Computed values

rev-vdW-DF2 predicts that Ta(CH3C(CH2)(CH3)N)(N(CH3)2)3 adsorbed on Al-terminated Al3Ta(110) (remark: some starts fell apart, so it may be short-lived) has a shortest Ta–Al bond length between adsorbate and surface of 2.87 Å, a shortest Ta-Ta bond length at the adsorbate/surface interface of 2.99 Å, a shortest C–Al bond length between adsorbate and surface of 2.02 Å, a shortest N–Al bond length between adsorbate and surface of 1.96 Å, a carbon–carbon bond length in the adsorbate of 1.54 Å and a longest tantalum-nitrogen bond length in the adsorbate of 2.34 Å.